Simulation summary

Sc4PdZnAl2 (space group R-3m), neutral Va_Al center, 32-atom supercell by r2SCAN+D3(BJ)-ATM → DOS within ~0.4 eV of EF 0.639 states/eV per atom
Ba2Sr8Mg (space group P4/mmm) by DFT-PBEsol → DOS within ~0.4 eV of EF 1.555 states/eV per atom
Mg3Pt12Bi (space group P4/mmm), neutral Va_Pt center (site 5 of 5), 32-atom supercell by mBEEF → DOS within ~0.4 eV of EF 0.634 states/eV per atom
Ta3MoN4 (space group P2/m), B_N center (next to 1 Mo and 5 Ta), on 1 of 16 sublattice sites by MS-PBEl → DOS within ~0.4 eV of EF 0.309 states/eV per atom
Sr2ZrTaO6 (space group Fm-3m) by DFT-HSE06 → DOS within ~0.4 eV of EF 0.167 states/eV per atom, isotropic shear modulus μ (Hill approximation) 84.49 GPa, Hill-averaged Young's modulus 219.7 GPa, C11 371.6 GPa, C12 88.97 GPa, C44 59.07 GPa
La8As3PSe4 (space group R-3m), neutral H_i center, 32-atom supercell by DFT-HSE06 → DOS within ~0.4 eV of EF 0.308 states/eV per atom
Ru2NiCu (space group P2/m), Pd_Ni center, on 1 of 8 sublattice sites by DFT-r2SCAN → DOS within ~0.4 eV of EF 1.210 states/eV per atom
Sc4InGeC2 (space group P-6m2), neutral Ge_C center, 32-atom supercell by DFT (LDA) → DOS within ~0.4 eV of EF 0.536 states/eV per atom
ScIrCoIn (space group F-43m), neutral In_Sc center, 32-atom supercell by r2SCAN+SOC → DOS within ~0.4 eV of EF 0.463 states/eV per atom
YZr4O9 (space group P1), neutral O vacancy (site 2 of 9), 28-atom cell by DFT-PBEsol → DOS within ~0.4 eV of EF 0.178 states/eV per atom
PdAu6 (space group P4/mmm), neutral Va_Pd center, 28-atom supercell by DFT-r2SCAN → DOS within ~0.4 eV of EF 0.270 states/eV per atom
LaNiBi (space group P6_3/mmc), P_Bi center, on 1 of 12 sublattice sites by rMS-RPBEl → DOS within ~0.4 eV of EF 0.551 states/eV per atom
MnSiGe (space group Fmm2) by DFT-HSE06 → DOS within ~0.4 eV of EF 0.287 states/eV per atom, spin polarisation in the vicinity of the Fermi level -1.60 %, largest local magnetic moment (spin contribution) 2.479 μ_B
Ti4MoRh3 (space group P4/mmm) by DFT-r2SCAN → DOS within ~0.4 eV of EF 0.863 states/eV per atom
MoPd6Al (space group P4/mmm), Pb_Al center, on 1 of 4 sublattice sites by HSE12s → DOS within ~0.4 eV of EF 0.305 states/eV per atom, spin polarisation in the vicinity of the Fermi level 43.07 %, total spin magnetic moment of the cell 7.411 μ_B, largest local magnetic moment (spin contribution) 1.758 μ_B
Cu2Al3 (space group P-3m1), Mg_Al center (11-fold site), on 1 of 18 sublattice sites by DFT-r2SCAN → DOS within ~0.4 eV of EF 0.238 states/eV per atom
Ni6In2Sn3Sb (space group Pmm2) by r2SCAN+rVV10 → DOS within ~0.4 eV of EF 0.552 states/eV per atom
elemental sodium (space group Im-3m), Ti_Na center, on 1 of 32 sublattice sites by DFT-PBEsol → DOS within ~0.4 eV of EF 0.581 states/eV per atom, spin polarisation in the vicinity of the Fermi level 19.21 %, largest local magnetic moment (spin contribution) 2.474 μ_B
BaNb4O6 (space group P4/mmm), Pb_Nb center (5-fold site), x_Pb = 25% by r2SCAN-L → DOS within ~0.4 eV of EF 0.153 states/eV per atom
Sc3CP (space group Cmcm) by MVS (remark: doubtful: the average over energy may be far from the value at the Fermi level itself, and can even change the other way) → DOS within ~0.4 eV of EF 0.649 states/eV per atom
CoCuAl4 (space group P3m1) by DFT-HSE06 (remark: doubtful: the run may have ended in a false, metastable or unconverged electronic or spin state) → DOS within ~0.4 eV of EF 0.294 states/eV per atom, spin polarisation in the vicinity of the Fermi level -6.00 %, largest local magnetic moment (spin contribution) 1.485 μ_B
MnFePd3Ni3 (space group P4mm), Ag substituting for Mn, 1 in 4 by rMS-RPBEl → DOS within ~0.4 eV of EF 0.625 states/eV per atom, spin polarisation in the vicinity of the Fermi level -40.01 %, total spin magnetic moment of the cell 35.91 μ_B, largest local magnetic moment (spin contribution) 3.901 μ_B
Ta2CoAl3 (space group P63/mmc), neutral O interstitial, 36-atom cell by HSE03 → DOS within ~0.4 eV of EF 0.482 states/eV per atom
Pt2Se3Te (space group C2/m) by mTASK → DOS within ~0.4 eV of EF 0.235 states/eV per atom
Mg2YGe2 (space group I4/mmm), La_Y center, on 1 of 5 sublattice sites by optB88-vdW → DOS within ~0.4 eV of EF 0.389 states/eV per atom
ZrPd6Zn (space group P4/mmm), neutral O_i center, 32-atom supercell by HSEsol → DOS within ~0.4 eV of EF 0.330 states/eV per atom
D019 MoIr3 by DFT-r2SCAN → DOS within ~0.4 eV of EF 0.624 states/eV per atom
Zr6AuBi2 (space group P31m), Hf_Zr center (11-fold site), on 1 of 18 sublattice sites by HISS → DOS within ~0.4 eV of EF 0.481 states/eV per atom
LaScGa2 (space group P4/mmm), neutral Va_Sc center, 32-atom supercell by DFT-PBEsol → DOS within ~0.4 eV of EF 0.691 states/eV per atom
khatyrkite (Al2Cu), Mn_Cu center, x_Mn = 25% by DFT-PBEsol → DOS within ~0.4 eV of EF 0.486 states/eV per atom, spin polarisation in the vicinity of the Fermi level -8.40 %, total spin magnetic moment of the cell 1.672 μ_B, largest local magnetic moment (spin contribution) 1.568 μ_B
ZrCoPt2 (space group P4/mmm), Ir_Pt center, on 1 of 16 sublattice sites by DFT-r2SCAN → DOS within ~0.4 eV of EF 0.375 states/eV per atom, spin polarisation in the vicinity of the Fermi level -59.23 %, total spin magnetic moment of the cell 8.266 μ_B, largest local magnetic moment (spin contribution) 1.404 μ_B
Zr5C4N (space group C2/m), Si_C center (site 2 of 2), on 1 of 12 sublattice sites by HISS → DOS within ~0.4 eV of EF 0.129 states/eV per atom